DFT-PBEsol predicts that ZnMg2O3 (C2/m, monoclinic) has a mean atomic volume of 9 Å3/atom.